DFT results

compound  case  method  remark  result
amorphous In-Ga-Zn oxide (In:Ga:Zn = 2:3:1)  O atom (neighbours Ga at 1.86 Å (which has 4 O), Ga at 2.09 Å (6 O), In at 2.22 Å (5 O), In at 2.33 Å (5 O); 3.44 Å from the defect) at an O vacancy holding one H (charge -1; as H on metal; the missing O was bonded to 2 In and 2 Ga; nearest metals Ga at 1.8 Å, In at 2.4 Å, Ga at 2.5 Å, In at 3.1 Å and In at 3.3 Å)  r2SCAN meta-GGA  such values missed their lab check; a learned potential made the glass; it may ionize in a larger cell; metals trap two of the electrons, and in HSE06 such forms are almost never as stable as charge +1  quadrupole coupling C_Q of ¹⁷O -2.96 MHz; field-gradient asymmetry η 0.77
a-InGaZnO (In:Ga:Zn = 5:1:3)  O atom (bonded to 3 In and 1 Zn; 3.92 Å from the defect) at an O vacancy with one H 2.4 Å away (charge -1; as H on metal; the missing O was bonded to 2 In, 1 Ga and 1 Zn; the metals nearest to the vacant site are In at 1.5 Å, In at 1.8 Å, Zn at 2.6 Å, Ga at 2.9 Å and Zn at 3.7 Å)  r2SCAN meta-GGA  such values missed their lab check; a learned potential made the glass; it may ionize in a larger cell; metals trap two of the electrons, and in HSE06 such forms are almost never as stable as charge +1  quadrupole coupling C_Q of ¹⁷O -1.77 MHz; field-gradient asymmetry η 0.85
amorphous oxide of In and Zn in the atomic ratio 1:2  O atom (bonded to 3 In and 1 Zn; 2.49 Å from the defect) at interstitial H (charge -1; as H on metal; nearest metals Zn at 1.8 Å, In at 1.9 Å, In at 2.3 Å, Zn at 2.8 Å and Zn at 3.2 Å)  HSE06 on r2SCAN geometries  such values missed their lab check; a learned potential made the glass; usually not the lowest form at this charge; includes a lasting rearrangement of the glass; the sign means little, as η is near 1  quadrupole coupling C_Q of ¹⁷O 1.80 MHz
amorphous oxide of In and Ga in the atomic ratio 1:2  O atom (bonded to 1 In and 2 Ga; 2.95 Å from the defect) (the lower in coupling of 2 such) at an O vacancy holding one H (charge +1; as H on metal; the missing O was bonded to 2 In and 1 Ga; nearest metals Ga at 1.9 Å, In at 2.7 Å, Ga at 3.0 Å, Ga at 3.2 Å and In at 3.2 Å)  r2SCAN meta-GGA  such values missed their lab check; a learned potential made the glass  quadrupole coupling C_Q of ¹⁷O 4.97 MHz; field-gradient asymmetry η 0.69
InGaZnO₄ in the amorphous state  O atom (bonded to 1 In, 2 Ga and 1 Zn; 3.23 Å from the defect) at an O vacancy with one H 2.3 Å away (charge +1; as H on metal; the missing O was bonded to 1 In, 1 Ga and 2 Zn; the metals nearest to the vacant site are Ga at 2.0 Å, Zn at 2.2 Å, Zn at 2.4 Å, In at 3.0 Å and Ga at 3.1 Å)  LAK on r2SCAN geometries  such values missed their lab check; a learned potential made the glass  quadrupole coupling C_Q of ¹⁷O -2.44 MHz
a-InGaZnO (In:Ga:Zn = 2:1:3)  O atom (bonded to 1 In and 3 Zn; 3.90 Å from the defect) at an O vacancy holding one H (charge +1; as H on metal; the missing O was bonded to 1 In and 2 Zn; nearest metals Zn at 1.8 Å, In at 2.0 Å, Zn at 2.6 Å, Zn at 3.4 Å and Zn at 3.4 Å)  HSE06 on r2SCAN geometries  such values missed their lab check; a learned potential made the glass  quadrupole coupling C_Q of ¹⁷O -3.02 MHz
amorphous In-Ga-Zn oxide (In:Ga:Zn = 3:2:1)  O atom (bonded to 2 In and 1 Ga; 2.86 Å from the defect) at an O vacancy holding one H (charge +1; as H on metal; the missing O was bonded to 4 In; nearest metals In at 2.0 Å, In at 2.2 Å, In at 2.2 Å, In at 2.3 Å and Ga at 3.3 Å)  HSE06 on r2SCAN geometries  such values missed their lab check; a learned potential made the glass  quadrupole coupling C_Q of ¹⁷O 5.45 MHz
amorphous In-Zn oxide (In:Zn = 1:1)  O atom (bonded to 1 In and 2 Zn; 2.89 Å from the defect) at an O vacancy (charge +2; the missing O was bonded to 4 In; nearest metals In at 2.6 Å, In at 2.7 Å, In at 2.7 Å, In at 2.8 Å and Zn at 3.4 Å)  r2SCAN meta-GGA  such values missed their lab check; a learned potential made the glass; includes a lasting rearrangement of the glass  quadrupole coupling C_Q of ¹⁷O 4.75 MHz; field-gradient asymmetry η 0.27
amorphous Ga-Zn oxide (Ga:Zn = 1:5)  O atom (bonded to 4 Zn; 3.14 Å from the defect) at an O vacancy (charge 0; the missing O was bonded to 1 Ga and 3 Zn; nearest metals Ga at 1.5 Å, Zn at 1.6 Å, Zn at 2.7 Å, Zn at 2.8 Å and Zn at 3.1 Å)  LAK on r2SCAN geometries  such values missed their lab check; a learned potential made the glass  quadrupole coupling C_Q of ¹⁷O -1.47 MHz
amorphous oxide of Ga and Zn in the atomic ratio 1:1  O atom (bonded to 2 Ga and 2 Zn; 3.61 Å from the defect) at interstitial H (charge +1; as a hydroxyl; nearest metals Ga at 2.4 Å, Zn at 2.6 Å, Zn at 2.6 Å, Ga at 2.6 Å and Zn at 2.7 Å)  LAK on r2SCAN geometries  such values missed their lab check; a learned potential made the glass  quadrupole coupling C_Q of ¹⁷O 4.50 MHz
amorphous Ga-Zn oxide (Ga:Zn = 1:2)  O atom (bonded to 2 Ga and 1 Zn; 1.73 Å from the defect) at interstitial H (charge +1; as a hydroxyl; nearest metals Zn at 2.3 Å, Zn at 2.5 Å, Ga at 2.6 Å, Zn at 2.8 Å and Ga at 2.9 Å)  HSE06 on r2SCAN geometries  such values missed their lab check; a learned potential made the glass; includes a lasting rearrangement of the glass  quadrupole coupling C_Q of ¹⁷O -4.16 MHz
amorphous In-Zn oxide (In:Zn = 5:1)  O atom (bonded to 4 In; 2.69 Å from the defect) at an O vacancy (charge +2; the missing O was bonded to 4 In; nearest metals In at 2.4 Å, In at 2.4 Å, In at 2.5 Å, In at 2.6 Å and Zn at 3.7 Å)  LAK on r2SCAN geometries  such values missed their lab check; a learned potential made the glass  quadrupole coupling C_Q of ¹⁷O -2.28 MHz
In₂O₃ in the amorphous state  O atom (bonded to 4 In; 3.06 Å from the defect) at an O vacancy holding one H (charge +1; as H on metal; the missing O was bonded to 4 In; nearest metals In at 2.0 Å, In at 2.1 Å, In at 2.2 Å, In at 2.9 Å and In at 3.5 Å)  LAK on r2SCAN geometries  such values missed their lab check; a learned potential made the glass  quadrupole coupling C_Q of ¹⁷O 1.68 MHz
amorphous In-Ga-Zn oxide (In:Ga:Zn = 1:4:1)  O atom (bonded to 3 Ga; 2.34 Å from the defect) at interstitial H (charge -1; as a hydroxyl; nearest metals Ga at 2.4 Å, Zn at 2.4 Å, Ga at 2.5 Å, Ga at 2.5 Å and In at 2.8 Å)  r2SCAN meta-GGA  such values missed their lab check; a learned potential made the glass; metals trap two of the electrons, and in HSE06 such forms are almost never as stable as charge +1  quadrupole coupling C_Q of ¹⁷O 6.32 MHz; field-gradient asymmetry η 0.44
a-InGaZnO (In:Ga:Zn = 1:3:6)  O atom (bonded to 3 Ga; 3.99 Å from the defect) at interstitial H (charge -1; as a hydroxyl; nearest metals Zn at 2.4 Å, Ga at 2.4 Å, Zn at 2.5 Å, Zn at 2.6 Å and Ga at 2.6 Å)  r2SCAN meta-GGA  such values missed their lab check; a learned potential made the glass; metals trap two of the electrons, and in HSE06 such forms are almost never as stable as charge +1; includes a lasting rearrangement of the glass  quadrupole coupling C_Q of ¹⁷O 6.20 MHz; field-gradient asymmetry η 0.21
amorphous In-Ga-Zn oxide (In:Ga:Zn = 10:1:1)  O atom (bonded to 3 In and 1 Ga; 3.59 Å from the defect) at an O vacancy (charge +2; the missing O was bonded to 4 In; nearest metals In at 2.1 Å, In at 2.2 Å, In at 2.5 Å, In at 2.7 Å and In at 3.0 Å)  HSE06 on r2SCAN geometries  such values missed their lab check; a learned potential made the glass; includes a lasting rearrangement of the glass  quadrupole coupling C_Q of ¹⁷O 3.28 MHz